ordered Nb2Te0.25S0.75 in I4mm, no. 107; r2SCAN+D3(BJ); theoretical electronic band gap: 0.0 eV
RbTl2NbSe4 in I-42m, no. 121; DFT-HSE06; theoretical electronic band gap: 2.8 eV